First-principles data

- Ti3VMo (C2/m), (21-1) surface: r2SCAN electron work function 3.41 eV
- TiAlSi (titanium aluminum silicide) (Cmcm), (010) slab: r2SCAN electron work function 4.28 eV
- intermetallic BaPt$_{2}$Al$_{5}$(001) slab (Immm): r2SCAN electron work function 3.13 eV
- AuCu3-type PrSn$_{3}$(110) slab: r2SCAN+rVV10 electron work function 4.03 eV
- Ta7Nb8IrC16 (P-1), (301) surface: r2SCAN electron work function 3.80 eV
- intermetallic Fe$_{3}$Ir(211) slab (Fm$\bar{3}$m): r2SCAN electron work function 4.29 eV
- Ca2NPb (No. 194), (10-10) surface: r2SCAN electron work function 3.07 eV
- Mo$_{3}$Si$_{4}$ (molybdenum silicide) (I4/mmm), (112) slab: r2SCAN electron work function 4.14 eV
- fcc lithium(111) slab: r2SCAN electron work function 3.25 eV; vs experiment: Li (bcc, Im-3m): work function = 2.9 eV (polycrystal, field emission)
- intermetallic CaAl$_{5}$(21$\bar{3}$0) slab (P6/mmm): r2SCAN+rVV10 electron work function 3.83 eV
- intermetallic Sr$_{2}$Cu$_{3}$Sn$_{5}$(130) slab (Ibam): r2SCAN electron work function 3.63 eV
- intermetallic Rh$_{2}$CuZn$_{3}$(131) slab (Cmmm): r2SCAN+rVV10 electron work function 4.73 eV